crystal; symmetry; functional; calculated bandgap [eV]
ScPbIO₆; P312; DFT-HSE06; 3.56